DFT results

Formula & Symmetry & Case & Theory & Result \\
\hline
PtSSe & Cm, no. 8 & - & r²SCAN+D3(BJ) & average volume per atom 20.1 Å³ per atom \\
Nb$_2$IrPdSi$_2$ & Pmc2$_1$, no. 26 & (010) slab, film 14.6 angstroms in thickness & HSE06 & average DOS within approximately ±0.2 eV of the Fermi level 0.471 states/eV per atom \\
SrPdZn & Pnma, no. 62 & - & r2SCAN & B$_0$ 58 GPa \\
GaAlSeS & P$\bar{3}$m1, no. 164 & two-dimensional (2D) nanosheet, 1-layer-thick film & HISS & calculated electronic band gap 3.17 eV \\